Calculated properties

* FeSi-type RuSi (P213), Ge substituting for Si, 1 in 16: DFT (PBEsol) energy of substitution 0.87 eV
* Ti2Zn5Rh (I4/mmm): LAK (remark: doubtful: it includes the strain energy of another functional's geometry) heat of formation -0.23 eV/atom